Simulation summary

With TPSS, we obtain for cubic YTiO<sub>3</sub> (space group Pm-3m) a DOS near E<sub>F</sub> (about ±0.2 eV) of 0.381 states/eV per atom.
With optB88-vdW, we obtain for zinc-blende GaAs a ΔH<sub>f</sub> of -0.36 eV per atom. Experiment gives it a formation enthalpy of -17.7 kcal/mol, or -0.384 eV/atom (298 K).